We ran r2SCAN on r2SCAN+rVV10 geometries on an I atom (no bond to the surface; accepting 3 H bonds from O) of reacted HI (split into I (with no bond to the surface) and H (on O)) on hydroxylated α-Al2O3(0001), with 15.3 bridging OH per nm² (coverage 0.73 per nm²) (remark: other products may be lower) and found that its net Bader charge of the iodine atom in the ground state is -0.72 e, its final-state partial charge on I from Bader analysis, including the charge of the core hole is 0.10 e and its increase in the adsorbate's Bader electron population with the core hole (an overestimate of the charge transfer) is 0.19.
We ran r2SCAN on r2SCAN+rVV10 geometries on an I atom (bonded to Zn of the surface; accepting an H bond from O) of reacted SiH2I2 (split into SiH2 (on O), I (on Zn) and I (on In)) on amorphous InGaZnO4 with 6.9 OH groups/nm² (adsorbed at an areal density of 0.86/nm²) (remark: one small patch, and a learned potential made the glass; the surface is metastable, as it has a lower form; other products may be lower) and found that its net Bader charge of the iodine atom in the ground state is -0.51 e, its final-state partial charge on I from Bader analysis, including the charge of the core hole is 0.17 e and its increase in the adsorbate's Bader electron population with the core hole (an overestimate of the charge transfer) is 0.30.
We ran r2SCAN on r2SCAN+rVV10 geometries on an I atom (bonded to 2 Zr of the surface) of reacted SiH2I2 (split into H2ISi (on O and Zr) and I (on Zr)) on bare (-111) surface of monoclinic ZrO2 (adsorbed at an areal density of 0.75/nm²) (remark: other products may be lower) and found that its net Bader charge of the iodine atom in the ground state is -0.63 e, its final-state partial charge on I from Bader analysis, including the charge of the core hole is 0.07 e and its increase in the adsorbate's Bader electron population with the core hole (an overestimate of the charge transfer) is 0.27.
When an I atom (bonded to Zr, and to Cu of the surface; one of 2 alike) of intact adsorbed ZrI4 on uncovered (111) face of copper (adsorbed at an areal density of 1.14/nm²) is calculated with r2SCAN on r2SCAN+rVV10 geometries, the net Bader charge of the iodine atom in the ground state is -0.47 e, the final-state partial charge on I from Bader analysis, including the charge of the core hole is -0.01 e and the increase in the adsorbate's Bader electron population with the core hole (an overestimate of the charge transfer) is 0.74.
When an I atom (bonded to Si and Ni of the surface; one of 2 alike) of reacted SiI4 (split into I2Si (on Ni and Si) and 2 × I (on Ni and Si)) on clean (010)-oriented NiSi surface (Pnma convention, b shorter than a and c) (adsorbed at an areal density of 0.89/nm²) is calculated with r2SCAN on r2SCAN+rVV10 geometries (remark: the thin slab distorts; the surface is metastable, as it has a lower form; other products may be lower), the net Bader charge of the iodine atom in the ground state is -0.40 e, the final-state partial charge on I from Bader analysis, including the charge of the core hole is -0.01 e, the increase in the adsorbate's Bader electron population with the core hole (an overestimate of the charge transfer) is 0.68 and the full span of initial-state I 3d5/2 XPS shifts within the set of like atoms (highest − lowest) is 0.25 eV.
When an I atom (in a molecule with no bond to the surface; accepting an H bond from N) of intact adsorbed SiH2I2 on Si3N4 (amorphous, 4.3 NH2 + 4.3 NH per nm²) (adsorbed at an areal density of 0.86/nm²) is calculated with r2SCAN on r2SCAN+rVV10 geometries (remark: one small patch, and a learned potential made the glass; the surface is metastable, as it has a lower form; partly dissociated, with a bond stretched by over 18%), the net Bader charge of the iodine atom in the ground state is -0.67 e, the final-state partial charge on I from Bader analysis, including the charge of the core hole is 0.06 e and the increase in the adsorbate's Bader electron population with the core hole (an overestimate of the charge transfer) is 0.15.
We ran r2SCAN on r2SCAN+rVV10 geometries on an I atom (bonded to C, and to 3 Ru of the surface) of intact adsorbed EtI on uncovered (0001) face of ruthenium (adsorbed at an areal density of 0.99/nm²) (remark: at best metastable, as a reacted form is lower) and found that its net Bader charge of the iodine atom in the ground state is 0.10 e, its final-state partial charge on I from Bader analysis, including the charge of the core hole is 0.21 e and its increase in the adsorbate's Bader electron population with the core hole (an overestimate of the charge transfer) is 0.86.
When an I atom (in HfI3; bonded to Hf; accepting an H bond from O; one of 3 alike) of the adsorbed product of the step O-H* + HfI4 → O-HfI3* + HI on hydroxylated α-cristobalite SiO2(101) (single silanols, 4.9 OH/nm²) (adsorbed at an areal density of 0.61/nm²) is calculated with r2SCAN on r2SCAN+rVV10 geometries (remark: the product may have lower forms), the net Bader charge of the iodine atom in the ground state is -0.54 e, the final-state partial charge on I from Bader analysis, including the charge of the core hole is 0.13 e, the increase in the adsorbate's Bader electron population with the core hole (an overestimate of the charge transfer) is 0.15 and the full span of initial-state I 3d5/2 XPS shifts within the set of like atoms (highest − lowest) is 0.45 eV.